Calculated properties

Crystal & Case & Functional & Remark & Result \\
\hline
amorphous HfO$_2$ with 6.7 OH/nm² & tetrakis(ethylmethylamido)hafnium adsorbed on a full inhibitor layer of ethanol (bound by EtOH + OH* → C2H5O* + H2O; 5.9 per nm²), less one molecule per cell,, cell footprint 1.19 nm², gas pressure set to 10 Pa & transition-state theory on HSE06-D3(BJ)//r2SCAN+rVV10 & not checked against measurements; crowded by its periodic images; one patch of a glass that a learned potential made; with estimated vibrations & log10 of the equilibrium fractional coverage by the intact molecule, ignoring reactions (250 °C) -7.1 \\
pristine W(110) & MoO2Br2 adsorbed on a full inhibitor layer of butanethiol (bound by BuSH → C4H9S* + ½ H2; 6.1 per nm²), cell footprint 1.48 nm², gas pressure set to 10 Pa & transition-state theory on r2SCAN+rVV10 & not checked against measurements; the adsorbed precursor is ionized, so this holds only at about one per cell; with estimated vibrations & log10 of the equilibrium fractional coverage by the intact molecule, ignoring reactions (400 °C) -8.1 \\
pristine (100) surface of TiN & MoCl5 adsorbed on a full inhibitor layer of benzaldehyde (bound by benzaldehyde → benzaldehyde*; 2.2 per nm²), cell footprint 1.78 nm², gas pressure set to 10 Pa & transition-state theory on r2SCAN+rVV10 & not checked against measurements; with estimated vibrations & log10 of the equilibrium fractional coverage by the intact molecule, ignoring reactions (400 °C) 0.0 \\